Simulation summary

compound, space group, system, functional, remark, result
"TiO2 in the rutile structure with Ti partially replaced by Gd and Ta (1 and 1, respectively, in 8 formula units)", -, "lowest arrangement found, stress-free, space group P1, the ideal rutile cell's axes a ≤ b", LDA, "the same calculation in r2SCAN+rVV10 missed its lab check; the cell is polar, so this may be a frozen ferroelectric's response; undoped rutile TiO2 comes out much too soft", soft-mode frequency along a 38 cm-1; soft-mode frequency along b 38 cm-1; soft-mode frequency along c 87 cm-1; soft-mode share of the ionic permittivity along a 0.24; soft-mode share of the ionic permittivity along b 0.30; soft-mode share of the ionic permittivity along c 0.22
surface dissociation step Al(CH3)F2* + * → Al(CH3)F* + F* on Al/Ni-terminated NiAl(110), -, -, r²SCAN+rVV10//rev-vdW-DF2, the same calculation in rev-vdW-DF2 missed its lab check, activation barrier from the adsorbed reactant 0.84 eV; energy of the transition state relative to the gas-phase reactant -1.20 eV
a-InGaZnO (In:Ga:Zn = 1:3:2), -, "O atom (neighbours Ga at 1.84 Å (which has 5 O), Zn at 1.93 Å (4 O), Zn at 1.96 Å (4 O); 2.49 Å from the defect) at interstitial H (charge 0; as H on metal; nearest metals Zn at 1.8 Å, Ga at 1.9 Å, Ga at 2.8 Å, Ga at 2.8 Å and Zn at 3.1 Å)", HSE06 on r²SCAN geometries, a learned potential made the glass; this form is never the stable one in HSE06, net s spin on the atom (in its PAW sphere) 0.002 electrons; net p spin on the atom (in its PAW sphere) 0.110 electrons
decomposition of adsorbed cyclo[C(CH2CH3)(SiCl3)CHCHCHCH] to surface-bound ethylcyclopentadienyl and SiCl3 on the silicon-terminated (011) face of IrSi (lattice constants b < a < c), -, -, r²SCAN+rVV10//rev-vdW-DF2, "the same calculation in rev-vdW-DF2 missed its lab check; only an estimate, as no saddle converged", activation barrier from the adsorbed reactant 2.17 eV; energy of the transition state relative to the gas-phase reactant -0.05 eV
gas-phase reaction Te(NHtBu)2 → Te(NH2)(NHtBu) + Me2C=CH2, -, -, CCSD(T)//PBE0-D3(BJ), not checked against measurements, activation enthalpy at 298 K (one step) 266.2 kJ/mol
gas-phase dissociation SnMe2(OMe)2 → SnMe(OMe)2 + CH3, -, -, B2GP-PLYP-D3(BJ)//ωB97X-D3(BJ), not checked against measurements, bond dissociation energy at 0 K 2.83 eV
gas-phase reaction SiCl(CH3)3 + Si(NH2)(OSiH3)3 → Si(CH3)3(NH2) + SiCl(OSiH3)3, -, second reactant: a molecular model of an amino group on oxide; surface modeled: silicon oxynitride, PW6B95-D3(BJ)//ωB97X-D3(BJ), not checked against measurements, "transition-state enthalpy at 298 K (relative to the separated reactants, singlet path, step 1 of 2) 67.3 kJ/mol"
amorphous Ga-Zn-O with Ga:Zn = 5:1, -, "O atom (bonded to 2 Ga and 1 Zn at 1.85 to 1.99 Å), defect-free, quenched sample 1", r²SCAN, such values missed their lab check; a learned potential made the glass, quadrupole coupling C_Q of ¹⁷O 3.04 MHz; field-gradient asymmetry η 0.58
conversion of TiBr2* + H* to TiBr* + HBr* on the Si termination of C49-TiSi2(021) (cell axes a < c < b), -, -, harmonic transition-state theory on rev-vdW-DF2, this method missed its lab check on barriers, "log10 of the forward rate constant in s⁻¹ (200 °C, per site at unit coverages) -3.1; log10 of the forward rate constant in s⁻¹ (300 °C, per site at unit coverages) -0.3; log10 of the forward rate constant in s⁻¹ (400 °C, per site at unit coverages) 1.8; log10 of the backward rate constant in s⁻¹ (300 °C, per site at unit coverages) 11.3"
intermetallic CaZn2, #194, r2SCAN structure, PBEsol, -, mean Fermi velocity 6.14 ×10⁵ m/s
HCl(ads) → Cl(ads) + H(ads) on Ir(111) with 6.8 Cl atoms per nm² preadsorbed, -, 1.03 nm² cell, optB88-vdW//rev-vdW-DF2, the same calculation in rev-vdW-DF2 missed its lab check on clean surfaces' barriers; it binds differently on the clean surface, "energy of the transition state less that on the clean surface, both relative to the gas -0.01 eV"
Cu3Al, Pmmn, with the a axis shorter than b, RPBE, not checked against measurements, squared Drude plasma energy (along a) 75.3 eV²; squared Drude plasma energy (along b) 56.2 eV²; squared Drude plasma energy (along c) 58.8 eV²
V_O+2H complex in a-InGaZnO (In:Ga:Zn = 2:1:3), -, mean over sites, HSE06, a learned potential made the glass; not checked against measurements, "reaction energy per H of filling the vacancy from H2 gas (negative if favourable) (charge 0 when empty and 0 when filled, Fermi level at the conduction band minimum) 0.20 eV; reaction energy per H of filling the vacancy from H2 gas (negative if favourable) (charge +2 when empty and 0 when filled, Fermi level at the conduction band minimum) 0.42 eV"
bare Mo(110), -, "reaction Mo(CO)6 → Mo(CO)5* + CO* (dissociative adsorption), 1.12 nm² cell", r²SCAN+rVV10, -, zero-point correction to the reaction energy (from the separated reactants to the product) -0.10 eV
TiC (titanium carbide), #225, "vacancy-assisted Ru migration, on Ti's site, paired with a vacancy of Ti", optB86b-vdW on r²SCAN geometries, the same calculation in r2SCAN missed its lab check; an upper bound; a lower path may be missing, activation energy of diffusion at a fixed vacancy concentration 4.38 eV
gas-phase reaction NiCl2(PMe3)2 → NiCl(PMe3)2 + Cl, -, -, r²SCAN-D4//PBE0-D3(BJ), a ground state's spin is unsure, bond dissociation enthalpy at 298 K 342.1 kJ/mol
Si2H6* + Cl* → SiH3SiH2* + HCl* on Rh(111) predosed to 4.0 Cl per nm², -, 1.01 nm² cell, rev-vdW-DF2, "this method missed its lab check on clean surfaces' barriers; it may split as it lands; the path may rise further; only an estimate, as no saddle converged; further bonds break past the saddle; the top lies below the separated reactants or products", activation barrier from the separately adsorbed reactants -0.03 eV
W(110) (clean surface), -, "Si atom (in ClSi; bonded to Cl, and to 4 W of the surface) of reacted SiCl4 (split into ClSi (on W) and 3 × Cl (on W)), coverage 0.88 per nm²", r²SCAN ΔSCF on r²SCAN+rVV10 geometries, "its lab check passed, but had no case like this; other products may be lower", "core-level Si 2p3/2 binding energy (from the Fermi level, calibrated to one measured line) 99.34 eV"
surface reaction SiF2(a) → SiF(a) + F(a) on the Si termination of hexagonal MoSi2(10-11), -, -, r²SCAN+rVV10//rev-vdW-DF2, not checked against measurements, reaction energy (each species adsorbed separately) 0.05 eV
As-site-doped InAs (F-43m) with 2.8×10²⁰ Te atoms per cm³ (1.56% of that sublattice), -, "periodic array of neutral dopants, at the undoped r2SCAN+rVV10 lattice, no spin-orbit coupling", r²SCAN, not checked against measurements; the sampled k-points may miss some valleys, Fermi level above the conduction band edge (undoped host with as many electrons in jellium) 1.201 eV
Y adatom on free-standing DV-graphene with 4 rim C atoms exchanged for O, -, -, RPBE on r²SCAN+rVV10 geometries, not checked against measurements; leaving the opening costs more, barrier to pass through the sheet from its deepest site 1.91 eV
the gas-phase dissociation Cu(NEt2) → Cu + NEt2, -, -, PBE0-D3(BJ)//ωB97X-D3(BJ), not checked against measurements, bond dissociation energy at 0 K 1.80 eV
HF precursor or reactant on a fluorinated hexagonal wurtzite ZnO(10-10) surface with 11.9 fluorine atoms per nm², -, "coverage 0.75 per nm², intact", r²SCAN+rVV10, "the surface is metastable, as it has a lower form; at best metastable, as a reacted form is lower in r2SCAN+rVV10", net Bader charge on the adsorbate -0.03 e; vacuum level shift on adsorption -0.11 eV
single W atom adsorbed on a free-standing 1H-MoS2 monolayer containing one substitutional Re at one Mo site, -, where it lands, r²SCAN+rVV10, -, net spin moment 1 μB